Computed values

Crystal	Space group	System	Method	Remark	Result
SnSSe	Cm	-	rVV10	-	a 11.93 Å; unit-cell parameter b 7.675 Å; lattice parameter c 6.641 Å; crystal density 5.019 g/cm^3; mean nearest-neighbor separation 2.677 Å; conventional-cell β 90.25 °
KMgSb	P4/nmm	biaxial ε∥ = -1.5%, (001) plane	DFT (LDA)	without LO-TO splitting	ω_max(Γ) 278 cm-1
ordered CoNiGe0.5Si1.5	Pm	biaxial ε∥ = -1.5%, (001) plane	optB86b-vdW	-	density of electronic states g(E) within roughly 0.2 eV on either side of the Fermi level 0.360 states/eV per atom; strain energy Es 5.450 meV per atom; average in-plane stress (tensile positive) -4.747 GPa
ordered Al0.75In0.25P	P-43m	using the Al3InAs4 cell parameters	DFT-PBE	-	static dielectric constant κ 12.7